First-principles data

Crystal  Symmetry  Theory  Result
Sc$_{10}$Ge$_3$As$_3$  P$\bar{6}$2m  DFT-r2SCAN  interband imaginary permittivity ε″ at 0.5 eV 41; interband imaginary permittivity ε″ at 0.75 eV 28; interband imaginary permittivity ε″ at 1 eV 19; interband imaginary permittivity ε″ at 1.25 eV 12; interband imaginary permittivity ε″ at 1.5 eV 18; interband imaginary permittivity ε″ at 2 eV 15
CuScAs2  #139  DFT-r2SCAN  interband imaginary permittivity ε″ at 3 eV 15; interband imaginary permittivity ε″ at 5 eV 9.0
NiRhSn4  I4/mcm  DFT-r2SCAN  interband imaginary permittivity ε″ at 3 eV 20; interband imaginary permittivity ε″ at 5 eV 11
Ba$_3$Sn$_8$Bi  P3m1  DFT-r2SCAN  interband imaginary permittivity ε″ at 0.5 eV 101; interband imaginary permittivity ε″ at 0.75 eV 61; interband imaginary permittivity ε″ at 1 eV 49; interband imaginary permittivity ε″ at 1.25 eV 42; interband imaginary permittivity ε″ at 1.5 eV 34; interband imaginary permittivity ε″ at 2 eV 26
In$_4$Sn  C2/m  DFT-r2SCAN  interband imaginary permittivity ε″ at 0.5 eV 176; interband imaginary permittivity ε″ at 0.75 eV 79; interband imaginary permittivity ε″ at 1 eV 54; interband imaginary permittivity ε″ at 1.25 eV 35; interband imaginary permittivity ε″ at 1.5 eV 36; interband imaginary permittivity ε″ at 2 eV 17
BaAu$_3$GaAl  Cmcm  DFT-r2SCAN  interband imaginary permittivity ε″ at 3 eV 7.5; interband imaginary permittivity ε″ at 5 eV 4.6
AsTe$_2$  Pnma  r²SCAN+rVV10  interband imaginary permittivity ε″ at 3 eV 17; interband imaginary permittivity ε″ at 5 eV 4.9
Y$_3$RuAl$_3$  C2/m  DFT-r2SCAN  interband imaginary permittivity ε″ at 3 eV 11; interband imaginary permittivity ε″ at 5 eV 6.9